Calculated properties

| Formula | Space group | Functional | Result |
|---|---|---|---|
| V2ZrO6 | P2_1/c, No. 14 | r2SCAN+U+rVV10 | max. atomic moment 0.79 μB; spontaneous magnetization 0.25 T; energy gain of the FM state over the most stable alternative spin configuration 1 meV per magnetic atom |
| Co2Mo2Zr3Si2 | P2_1, No. 4 | DFT (r2SCAN) | max. atomic moment 1.28 μB; spontaneous magnetization 0.00 T; absolute DOS spin polarization at E_F 0.00 % |
| GeW2O7 | C2/c, No. 15 | r2SCAN+U+rVV10 | max. atomic moment 0.46 μB; spontaneous magnetization 0.00 T; energy gain of the FM state over the most stable alternative spin configuration -3 meV per magnetic atom |
| TaOsMg2K4O6F6 | P3m1, No. 156 | r2SCAN+rVV10 | max. atomic moment 0.77 μB; spontaneous magnetization 0.00 T |